Simulation summary

Formula	System	Theory	Remark	Nuclear quadrupole coupling constant C_Q of ¹⁷O [MHz]
amorphous InGaZnO4 with a low mass density of 4.75 g cm⁻³	O atom (bonded to 3 In; 3.40 Å from the defect) at interstitial H (charge -1; as a hydroxyl; nearest metals In at 2.5 Å, Zn at 2.5 Å, In at 2.8 Å, Ga at 2.9 Å and In at 3.0 Å)	LAK on r²SCAN geometries	such values missed their lab check; a learned potential made the glass; metals trap two of the electrons, and in HSE06 such forms are almost never as stable as charge +1	4.94